Simulation summary

Ru4Nb3Ti in Cmmm, no. 65, +2% uniaxial strain along [100], other dimensions held | PBE | DOS near EF (about ±0.2 eV) 1.054 states/eV per atom | strain energy 6.092 meV per atom | σ_uniaxial (tensile > 0) 6.360 GPa
AlBNAs in P-6m2, no. 187 | PET-MAD-S 1.6+D3(BJ) (machine-learned potential) | lowest zone-center optical phonon frequency (negative if imaginary) 35.96 1/cm
Li2SrTaNbO7 in I4mm | HSE06@PBE | calculated band gap Eg 3.58 eV
L12 Zn3Mn in Pm-3m, no. 221, on the lattice of VZn3 | PBE+SOC | DOS near EF (about ±0.2 eV) 0.550 states/eV per atom | ⟨vF⟩ 4.417 10⁵ m/s | largest local spin magnetic moment μ_spin 2.914 μ_B; vs experimental value: unstrained Zn3Mn (α): ordered moment 2.5 μB (for Mn, neutron diffraction)
HfSiO4 in Cmmm, +3% shear strain between [010] and [100] | GW (G₀W₀@PBE) | calculated band gap Eg 3.86 eV; vs experimental value: unstrained HfSiO4 (amorphous): band gap 6.0 eV
AlAgPt2Nb12 in P2/m, no. 10 | PBE | calculated band gap Eg 0.00 eV
GeSi3O8 in C2, -1.6% biaxial strain in the (001) plane | PBEsol | cell parameter a 7.001 angstrom | lattice parameter b 6.996 angstrom | unit-cell parameter c 6.996 angstrom | mass density 2.761 g/cm³ | nearest-neighbor distance averaged over all atoms 1.634 angstrom | shortest Ge–neighbor distance in the first coordination shell 1.741 angstrom
ordered W0.5Mo0.5O3 in Pc, no. 7, +1.2% shear strain between [001] and [010] | r2SCAN | calculated band gap Eg 2.03 eV
ordered GaTe0.5Se0.5 in R3m, no. 160 | PBE+D3(BJ) | mass density 5.287 g/cm³ | nearest-neighbor distance averaged over all atoms 2.513 angstrom | cell parameter a 3.938 angstrom | unit-cell parameter c 24.27 angstrom | avg. NN distance at the Ga site (4 neighbors) 2.548 angstrom
ordered W0.75Mo0.25O3 in P4, no. 75 | PBE0@PBE | calculated minimum direct band gap 3.026 eV
TaSbO5 in I4mm | MACE-MPA-0 (machine-learned potential) | V/N 19.0 Å³ per atom
Zn2CuMg3O6 in P3m1, no. 156 | MACE-MPA-0 (machine-learned potential) (remark: without LO-TO splitting) | maximum zone-center phonon frequency (no LO-TO splitting) 548 1/cm
AuInSe2 in P3m1 | PBEsol | V/N 27.5 Å³ per atom
Ni2PdCoSi8 in Cm, no. 8, +1.6% biaxial strain in the (010) plane | SCAN | DOS near EF (about ±0.4 eV) 0.214 states/eV per atom
Ni3In3Sn2 in Pmm2 | MACE-MPA-0 (machine-learned potential) (remark: without LO-TO splitting) | maximum zone-center phonon frequency (no LO-TO splitting) 275 1/cm
CrW2HfN2 in P4mm, no. 99 | rSCAN | calculated band gap Eg 0.00 eV
Ge2Sb2Se5 in Cm, no. 8, +1.6% biaxial strain in the (010) plane | optB88-vdW | calculated minimum direct band gap 0.323 eV
NiCo3Si8 in C2/m, no. 12, +1% biaxial strain in the (001) plane, other dimensions held | GFN1-xTB (tight binding) | strain energy 2.706 meV per atom | average of the two in-plane principal stresses (tension taken as positive) 2.952 GPa
Si2CGe in P3m1, no. 156, -3.6% uniaxial strain along [0001] | PBEsol (remark: without LO-TO splitting) | maximum zone-center phonon frequency (no LO-TO splitting) 751 1/cm
ordered Sn0.5Ge0.5Te in Pm, no. 6, +1% biaxial strain in the (001) plane | PBE | first-shell Ge bond distance (max.) 2.887 angstrom | out-of-plane strain normal to (001) -0.107 %
Sn2HfSiO8 in Pmmm, no. 47, +2% biaxial strain in the (001) plane, other dimensions held | PBE | electron effective mass 0.25 m0
Bi2Pt2YGd in R3m, no. 160 | PET-OMat-S (machine-learned potential) | lowest zone-center optical phonon frequency (negative if imaginary) 55.26 1/cm
ordered Ga0.5Al0.5N in Pmc21, no. 26 | PET-OMat-S (machine-learned potential) | lowest zone-center optical phonon frequency (negative if imaginary) 142.3 1/cm
CSi5 in I-4m2, +1.5% shear strain between [100] and [001] | r2SCAN | DOS near EF (about ±0.2 eV) 0.039 states/eV per atom
Sn2Pb2RbCsO7 in P3, no. 143 | PBEsol | calculated band gap Eg 2.78 eV
ZnPbTe2 in P3m1, no. 156 | SevenNet-0 (machine-learned potential) (remark: doubtful: it includes the strain energy of another functional's geometry) | formation energy from the elements -0.34 eV per atom
Fe2CoPd in P4/mmm | PET-OMat-S (machine-learned potential) | lowest zone-center optical phonon frequency (negative if imaginary) 111.1 1/cm
Pt3CoGeSi3 in Pm, no. 6, at 2 GPa | PBE | cell parameter a 5.491 angstrom | lattice parameter b 3.547 angstrom | unit-cell parameter c 5.988 angstrom | mass density 11.40 g/cm³ | nearest-neighbor distance averaged over all atoms 2.396 angstrom | shortest Pt–neighbor distance in the first coordination shell 2.417 angstrom
AlB3N4 in Imm2, no. 44, at 4.5 GPa | r2SCAN+D3(BJ) | electron effective mass 0.62 m0
ordered GaSe0.5S0.5 in P-3m1, no. 164 | r2SCAN+rVV10 | V/N 23.1 Å³ per atom
GeSi3C in Cm, no. 8, +3% biaxial strain in the (001) plane, other dimensions held | PBE | calculated band gap Eg 0.00 eV
Ga3P2As in P3m1, no. 156 | GFN1-xTB (tight binding) | V/N 23.0 Å³ per atom